Simulation summary

Crystal & Case & Theory & Remark & Result \\
\hline
amorphous Ga-Zn oxide (Ga:Zn = 1:5) & Zn atom (bonded to 4 O; 2.66 Å from the defect) at interstitial H (charge -1; as H on metal; nearest metals Zn at 1.6 Å, Zn at 1.7 Å, Zn at 2.7 Å, Zn at 2.9 Å and Zn at 3.0 Å) & HSE06 on r²SCAN geometries & such values missed their lab check; a learned potential made the glass; usually not the lowest form at this charge; includes a lasting rearrangement of the glass; the sign means little, as η is near 1 & quadrupole coupling C_Q of ⁶⁷Zn -26.5 MHz \\
amorphous oxide of In and Zn in the atomic ratio 1:5 & Zn atom (bonded to 4 O; 3.47 Å from the defect) at an O vacancy (charge 0; the missing O was bonded to 1 In and 3 Zn; nearest metals Zn at 1.7 Å, Zn at 1.7 Å, Zn at 1.7 Å, In at 2.5 Å and In at 3.4 Å) & DFT-r2SCAN & such values missed their lab check; a learned potential made the glass & quadrupole coupling C_Q of ⁶⁷Zn -20.0 MHz; field-gradient asymmetry η 0.53 \\
amorphous oxide of In and Zn in the atomic ratio 1:2 & Zn atom (bonded to 4 O at 1.93 to 2.10 Å), quenched, defect-free, sample ID 3 & LAK on r²SCAN geometries & such values missed their lab check; a learned potential made the glass & quadrupole coupling C_Q of ⁶⁷Zn 43.7 MHz \\
amorphous Ga-Zn oxide (Ga:Zn = 1:2) & Zn atom (neighbours O at 1.85, 1.85 and 1.91 Å; nearest metal Zn at 2.96 Å; 2.18 Å from the defect) at an O vacancy (charge +2; the missing O was bonded to 1 Ga and 2 Zn; nearest metals Zn at 1.8 Å, Ga at 1.9 Å, Zn at 2.2 Å, Ga at 3.1 Å and Zn at 3.4 Å) & LAK on r²SCAN geometries & such values missed their lab check; a learned potential made the glass; includes a lasting rearrangement of the glass & quadrupole coupling C_Q of ⁶⁷Zn 59.1 MHz; field-gradient asymmetry η 0.29 \\
amorphous oxide of Ga and Zn in the atomic ratio 1:1 & Zn atom (with a share of the trapped electrons; neighbours O at 1.97, 1.99 and 2.05 Å; nearest metal Ga at 2.34 Å; 2.59 Å from the defect) at interstitial H (charge -1; as a hydroxyl; nearest metals Zn at 2.5 Å, Zn at 2.6 Å, Zn at 3.0 Å, Ga at 3.0 Å and Zn at 3.2 Å) & LAK on r²SCAN geometries & such values missed their lab check; a learned potential made the glass; metals trap two of the electrons & quadrupole coupling C_Q of ⁶⁷Zn -28.1 MHz; field-gradient asymmetry η 0.39 \\